DFT results

At the DFT (r2SCAN) level, the 60 Ga atoms in a-GaZnO (Ga:Zn = 5:1) (defect-free, melt-quenched sample 1) (remark: not checked against measurements; a learned potential made the glass) shows a site-averaged Ga 1s binding energy shift ΔEB neglecting final-state effects for the 29 atoms with a first coordination shell of 4 O, relative to the overall Ga average of 0.05 eV and a site-averaged Ga 1s binding energy shift ΔEB neglecting final-state effects for the 31 atoms with a first coordination shell of 5 O, relative to the overall Ga average of -0.05 eV.
At the HSE06 ΔSCF level, a Si atom (bonded to 3 O at 1.64 to 1.65 Å and 1 Si at 2.62 Å; 1.3 Å from the defect's centre; 3.1 Å into the amorphous SiO2 from the interface) at an O vacancy (charge 0; 3.0 Å into the amorphous SiO2 from the interface) in a stack of SiO2 on the (001) surface of Si0.75Ge0.25 constrained in plane to the silicon lattice (remark: atoms' shifts narrowly missed their lab check; one small model of the interface; the alloy is an ordered stand-in; the frozen core made Si's shifts 12% too large in test molecules) shows a Si 2p CLS vs. the same atom with the defect absent of -0.66 eV.
According to DFT (r2SCAN), a Zn atom (bonded to 4 O; 3.41 Å from the defect) at interstitial H (charge -1; as a hydroxyl; nearest metals Ga at 2.4 Å, In at 2.6 Å, Ga at 2.7 Å, Ga at 2.9 Å and Zn at 3.1 Å) in melt-quenched amorphous InGaZnO4 (quench rate 3 K/ps) (remark: such values missed their lab check; a learned potential made the glass; metals trap two of the electrons, and in HSE06 such forms are almost never as stable as charge +1) has an electric quadrupole interaction constant C_Q(⁶⁷Zn) of -22.2 MHz and a η (EFG) of 0.39.
According to r2SCAN+rVV10, tetragonal (P42/nmc) ZrO2 with Ge on 6.25% of the cation sites (clamped to the polar phase's (001) plane at +2% biaxial strain, in its own lowest orientation, one quasi-random Zr30Ge2O64 cell) (remark: the tetragonal cell is distorted, and is tetragonal only on average) has a cell volume normalised by the number of cation sites of 34.86 Å³ and a σ∥ (mean in-plane stress, tensile positive) of 5.0 GPa.
According to transition-state theory on optB88-vdW//r2SCAN+rVV10, H2 adsorbed on θ-TaN(0001), with a full layer of NH in the places of the next N (A = 0.89 nm², P = 10 Pa) (remark: not checked against measurements; its electronic state is in doubt) has a log10 of the equilibrium fractional coverage of the molecular (non-dissociated) precursor state at 250 °C, ignoring its reactions of -7.7.
According to rev-vdW-DF2, cyclo-C(CH3)CH2CH2CH2CH adsorbed on Ru(0001) has a shortest C–Ru bond length between adsorbate and surface of 2.19 angstrom, a shortest H–Ru bond length between adsorbate and surface of 2.00 angstrom, a length of the longest C-C bond within the adsorbed species of 1.53 angstrom and a d(C–H) in the adsorbate of 1.14 angstrom.
At the binary-encounter-Bethe (BEB) theory on Hartree-Fock orbitals with an ωB97M-V threshold level, gaseous InCl3(NH3) (name: amminetrichloroindium) (remark: not checked against measurements) shows a total electron impact ionisation cross-section at 100 eV of 15.4 Å², a total electron impact ionisation cross-section at 200 eV of 12.3 Å², a total electron impact ionisation cross-section at 500 eV of 7.31 Å² and a total electron impact ionisation cross-section at 1000 eV of 4.46 Å².
At the RPBE//r2SCAN+rVV10 level, the removal of one surface atom as InCl3(g) on initially bare bixbyite In2O3(111), after adsorbing 10.1 HCl per nm² (1.78 nm² cell) (remark: not checked against measurements; a rebuilt layer, which a real surface needn't reach; an upper bound) shows a removal energy of the most easily removed site found, with surface species providing any ligands of -0.13 eV.